DFT results

r2SCAN+rVV10 gives CsMn₄PSe₃ [Amm2] a calculated least direct gap of 1.38 eV.
r2SCANh gives HfW₂O₈ [P3̄m1] a calculated least direct gap of 5.18 eV, a calculated band gap with spin-orbit coupling of 4.98 eV, a density of 6.14 g/cm³ and an energy above competing phases of 44 meV/atom.